Simulation summary

formula & symmetry & case & functional & remark & result \\
\hline
CdSnO₃ & P2₁/m & uniaxial ε_[010] = -2.25%, ε⊥ = 0 & DFT-r2SCAN & - & static relative permittivity 9.1 \\
Co₂SbAsS₂ & P2₁ & uniaxial ε_[001] = +3%, ε⊥ = 0 & DFT-PBEsol & without LO-TO splitting & ω_max(Γ) 374 cm^-1 \\
NO₂ & P1̄ & under 8 GPa pressure & DFT (LDA) & - & calculated lowest direct bandgap 1.637 eV \\
InGaAlP3 & P63mc & - & DFT-PBEsol & without LO-TO splitting & ω_max(Γ) 445 cm^-1 \\
Nb₅Co & P4/mmm & - & WC & - & density of states within about 0.4 eV of the Fermi energy 1.133 states/eV per atom \\
IrAg7 & Fm-3m & - & optB86b-vdW & - & density of states within about 0.2 eV of the Fermi energy 0.401 states/eV per atom \\
SnGeSi₆ & Pmm2 & under 3 GPa pressure & DFT-HSE06 & - & min. optical phonon freq. at Γ (imag. as negative) 75.18 cm^-1 \\
SrGaN & P4/nmm & - & WC & doubtful: it includes the strain energy of another functional's geometry & ΔEf -0.69 eV per atom \\
TiGeO4 & Cmmm & at 10 GPa & TPSSh & - & calculated band gap 2.36 eV \\
TiTaAlC & P6̄m2 & - & DFT-PBEsol & - & volume 13.8 Å³/atom \\
AlB₃P₂Sb₂ & Cmm2 & - & DFT-HSE06 & - & volume 16.9 Å³/atom \\
Sc₄Ti₂MgZnN₂ & I4/mmm & - & DFT-r2SCAN & - & D_calc 3.998 g/cm³; mean nearest-neighbour distance 2.328 angstrom; a 6.251 angstrom; unit-cell parameter c 8.360 angstrom; average distance from Zn to its 12 nearest neighbors 3.070 angstrom; average distance from Mg to its 12 nearest neighbors 3.070 angstrom \\
Ba₂PtAl₂ & R3̄m & - & DFT-r2SCAN & - & a 4.317 angstrom; unit-cell parameter c 30.80 angstrom; D_calc 5.248 g/cm³; mean nearest-neighbour distance 2.917 angstrom \\
Ta₃TiW₂C₃ & P3m1 & - & HISS & - & density of states within about 0.2 eV of the Fermi energy 0.332 states/eV per atom \\
Sc₂AlN₃ & Immm & - & DFT-PBEsol & - & min. optical phonon freq. at Γ (imag. as negative) 125.1 cm^-1 \\
Cu₂Zn₄GeSi & P6̄m2 & in the Rh₂Zn₄GeSi lattice & DFT-r2SCAN & - & calculated band gap 0.00 eV \\
SrPt₃Tl₂ & P6/mmm & - & PET-MAD-S 1.6 (machine-learned potential) & - & B0 104 GPa \\
In₅As₄P & Imm2 & - & MACE-MPA-0 (machine-learned potential) & - & volume 29.0 Å³/atom \\
Cu₃PSSe₃ & Cm & - & PBEsol+D3(BJ) & - & calculated band gap 0.17 eV \\
Si₅C₃SnGe & Cm & - & DFT-r2SCAN & - & volume 14.1 Å³/atom \\
Ba2SrIn2P4 & C2/m & - & DFT-PBEsol & - & B0 45 GPa \\
Y2Ag2Te & P-6m2 & - & DFT-r2SCAN & - & C33 71.67 GPa; C44 3.80 GPa; Poisson's ratio from the Hill-averaged bulk and shear moduli 0.440; polycrystalline longitudinal sound velocity 3.405 km/s; isotropic aggregate VS 1.113 km/s; Debye characteristic temperature from elastic data 126.5 K \\
HgAl₂Se₂Te₂ & C2 & - & DFT-PBEsol & - & calculated band gap 1.05 eV \\
MgCdZn & Imma & - & DFT-PBEsol & - & volume 18.8 Å³/atom \\
WPt₂In & P4/mmm & - & DFT-HSE06 & - & B0 215 GPa \\
Rb₂PI₅ & I4mm & - & HISS & - & volume 45.1 Å³/atom \\
Zn₇S₂Se₂Te₃ & C2/m & in the Sn₇S₂Se₂Te₃ lattice & DFT-HSE06 & - & calculated band gap 0.49 eV \\
In2SeS & P2/m & - & DFT (LDA) & doubtful: it relaxed to a cell whose proportions differ from the given one's by over 8% & volume 23.4 Å³/atom \\
Ti₂Ta₂N₃ & I4/mmm & - & DFT-PBEsol & - & density of states within about 0.2 eV of the Fermi energy 0.490 states/eV per atom; Hill shear modulus 162.2 GPa; Young's modulus E in the Hill approximation 410.8 GPa; C11 563.8 GPa; C12 135.2 GPa; C13 152.8 GPa \\
CdHgZn2Se4 & Cm & -2% uniaxial strain along [100] & DFT-r2SCAN & - & calculated lowest direct bandgap 0.793 eV \\
BaSrAg₄Ge₂Si₂ & Amm2 & under biaxial strain of +4.5% in the (001) plane & WC & - & density of states within about 0.2 eV of the Fermi energy 0.367 states/eV per atom \\
TiTaS₃Se & P3m1 & in the HfTaS₃Se lattice & DFT-HSE06 & - & calculated band gap 0.00 eV \\